the gas-phase dissociative ionization e⁻ + HCOF → FCO⁺ + H + 2 e⁻ by r2SCAN-D4//ωB97X-D3(BJ) (remark: not checked against measurements) → thermochemical threshold at 0 K 13.62 eV
amorphous form of InGaZnO4, Zn atom (with a share of the trapped electrons; neighbours O at 2.08, 2.15, 2.22 and 2.23 Å; nearest metal In at 2.56 Å; 4.61 Å from the defect) at interstitial H (charge -1; as a hydroxyl; nearest metals Ga at 2.3 Å, In at 2.4 Å, Ga at 2.4 Å, Ga at 2.6 Å and In at 3.0 Å) by r2SCAN (remark: such values missed their lab check; a learned potential made the glass; metals trap two of the electrons, and in HSE06 such forms are almost never as stable as charge +1; includes a lasting rearrangement of the glass) → ⁶⁷Zn quadrupole coupling constant (C_Q) -12.4 MHz, electric field gradient asymmetry parameter 0.10
InH3⁻ + H2O channel of dissociative attachment to InH3(OH2) in the gas phase by r2SCAN-D4//ωB97X-D3(BJ) (remark: not checked against measurements) → thermochemical threshold at 0 K -0.21 eV
4H-carborundum (space group P6_3mc), F–vacancy complex (F_C–V_C), 4H polytype, charge -1, C1 symmetry, atom: the defect's F, with 1 Si as neighbours by HSE06 at r2SCAN's lattice → ωE (stiffest axis, all other atoms clamped) 651 1/cm
α-cristobalite SiO2(101) with 2.4 OSiMe3 and 2.4 OH per nm², C atom (in CH2O2; bonded to H and 2 O, and to C of the surface) of reacted HCOOH (turned into C2H5O2 (with CH3 from the slab, on Si)), coverage 0.61 per nm² by PBEsol ΔSCF on r2SCAN+rVV10 geometries (remark: not checked against measurements; one of several forms of this termination; other products may be lower) → C 1s core-level binding energy shift ΔEB referenced to C coordinated by H and 2 O in the free HCOOH molecule -2.76 eV
tetragonal (P42/nmc) Hf0.5Zr0.5O2 with V on 6.25% of the cation sites and N on 3.12% of the anion sites, stress-free, one quasi-random Hf15Zr15V2O62N2 cell by LDA (remark: the same calculation in r2SCAN+rVV10 missed its lab check; the cell is held, and may deform if free) → tr(ε^S)/3 (static, relative) 51.8, lowest principal static dielectric constant at constant strain 20.8, median principal value of the static relative permittivity tensor, constant strain 52.0, largest principal static dielectric constant at fixed strain 82.6
gas-phase dissociative ionization e⁻ + ZnEt2(OH2) → ZnEt(OH2) + C2H5⁺ + 2 e⁻ by B2GP-PLYP-D3(BJ)//ωB97X-D3(BJ) (remark: not checked against measurements) → thermochemical threshold at 0 K 10.93 eV
gas-phase dissociative ionization e⁻ + SiMe(OMe)2 → Si(OMe)2⁺ + CH3 + 2 e⁻ by PBE0-D3(BJ)//ωB97X-D3(BJ) (remark: not checked against measurements) → thermochemical threshold at 0 K 10.24 eV
molybdenum (Mo) (space group Im-3m), randomly located boron interstitial defects (B_i), c = 6.0/100 per lattice site by PBEsol → shortest B–B distance 2.83 Å, minimum B–Mo nearest-neighbor distance 1.97 Å, shortest Mo–Mo distance 2.44 Å
gas-phase DI channel e⁻ + GaF2Cl → 2e⁻ + GaF2⁺ + Cl by r2SCAN-D4//ωB97X-D3(BJ) (remark: not checked against measurements) → thermochemical threshold at 0 K 13.45 eV
Be-Sn co-doped h-BN-like GaN (16.7% Be, 16.7% Sn of cation sites), constrained to be planar, fully relaxed, single Ga32Be8Sn8N48 SQS by HSE06 on r2SCAN+rVV10 geometries (remark: not checked against measurements) → VBM position with the wurtzite VBM as zero, anion-aligned 0.74 eV, conduction band minimum relative to that of the wurtzite phase, anion-aligned -0.01 eV
amorphous HfO2 with 6.7 OH/nm², reaction O-H* + MoO2Br2 → O-MoOBr2(OH)*, A = 1.19 nm² per cell by ωB97M-V//r2SCAN+rVV10 (remark: r2SCAN+rVV10 missed its lab check on barriers; one patch of a glass that a learned potential made) → ΔE‡ (from the adsorbed state) 0.68 eV, ETS − E(separated reactants) -1.37 eV
T-phase (P4mm) PbTiO3 (001) layer between two grounded Rh (001) contacts, 17 cation planes thick, ending in PbO, fcc Rh strained to fit the film, abrupt single-domain model by r2SCAN+rVV10 (remark: this method missed its lab check; includes any change in the interface's bonding) → Φn(P away from electrode) − Φn(P toward electrode) 0.23 eV, thick-film-scaled change in the interfacial barrier EC − EF on ferroelectric switching (P away from minus toward the electrode) 0.23 eV, effective screening length 0.011 Å
a-In–Ga–Zn–O with cation ratio In:Ga:Zn = 2:2:1, O atom (bonded to 2 In and 2 Ga at 1.90 to 2.28 Å), defect-free, melt-quenched sample 6 by HSE06 on r2SCAN geometries (remark: such values missed their lab check; a learned potential made the glass) → electric quadrupole coupling constant C_Q of the O-17 nucleus 2.73 MHz
Ag–Ag pair (neutral atoms, isolated), lowest state found, head-on (180° c.m. scattering), c.m. energies by scalar-relativistic r2SCAN (remark: not checked against measurements) → distance of closest approach r0 at E = 1 eV 1.990 Å, distance of closest approach r0 at E = 3 eV 1.888 Å, distance of closest approach r0 at E = 10 eV 1.703 Å, distance of closest approach r0 at E = 30 eV 1.483 Å, distance of closest approach r0 at E = 100 eV 1.207 Å, distance of closest approach r0 at E = 300 eV 0.949 Å
Σ21 (4-21)[11-2] symmetric tilt grain boundary in L12 Al3Sc by PBEsol (remark: not checked against measurements) → work of separation of the interface 2.35 J/m2